DFT results

r2SCAN run on Fr2NaGa3F12 (R-3m) finished: electrons per atom (filled shells, Ga 4s) = 0.4, band centre from the valence band top (filled shells, Ga 4s) = -5.03 eV, electrons per atom (filled shells, Ga 4p) = 0.6, band centre from the valence band top (filled shells, Ga 4p) = -3.02 eV, electrons per atom (filled shells, F 2p) = 5.7, band centre from the valence band top (filled shells, F 2p) = -1.35 eV
r2SCAN run on Hf2TaGa2 (P4/mbm) finished: electrons per atom (filled shells, Hf 5d) = 3.1, band centre from the Fermi level (filled shells, Hf 5d) = -1.77 eV, electrons per atom (filled shells, Ta 5d) = 3.9, band centre from the Fermi level (filled shells, Ta 5d) = -1.33 eV, electrons per atom (filled shells, Ga 4s) = 1.0, band centre from the Fermi level (filled shells, Ga 4s) = -6.85 eV
r2SCAN run on Na2MgO2 (P21/c) finished: electrons per atom (filled shells, O 2p) = 5.5, band centre from the valence band top (filled shells, O 2p) = -1.02 eV
r2SCAN run on Sc4RuIr2Sn (R-3m) finished: electrons per atom (filled shells, Sn 5s) = 1.4, band centre from the Fermi level (filled shells, Sn 5s) = -8.36 eV, electrons per atom (filled shells, Sn 5p) = 3.1, band centre from the Fermi level (filled shells, Sn 5p) = -3.31 eV
r2SCAN run on CaPt2AlGe (P4/nmm) finished: electrons per atom (filled shells, Ge 4p) = 3.1, band centre from the Fermi level (filled shells, Ge 4p) = -4.04 eV
r2SCAN run on Ca2PdZn3 (R-3m) finished: electrons per atom (filled shells, Pd 4d) = 9.6, band centre from the Fermi level (filled shells, Pd 4d) = -3.11 eV, electrons per atom (filled shells, Zn 3d) = 10, band centre from the Fermi level (filled shells, Zn 3d) = -7.31 eV
r²SCAN+U+rVV10 run on CsMnInBr4 (P21/m) finished: electrons per atom (filled shells, Cs 5p) = 6.0, band centre from the valence band top (filled shells, Cs 5p) = -7.65 eV, electrons per atom (filled shells, Mn 3d) = 5.2, band centre from the valence band top (filled shells, Mn 3d) = -3.59 eV, electrons per atom (filled shells, In 5s) = 1.9, band centre from the valence band top (filled shells, In 5s) = -2.40 eV
r²SCAN+rVV10 run on CrNbS4 (P2/m) finished: electrons per atom (filled shells, Cr 3d) = 4.8, band centre from the Fermi level (filled shells, Cr 3d) = -2.31 eV, electrons per atom (filled shells, Nb 4d) = 3.8, electrons per atom (filled shells, S 3p) = 4.5, band centre from the Fermi level (filled shells, S 3p) = -2.99 eV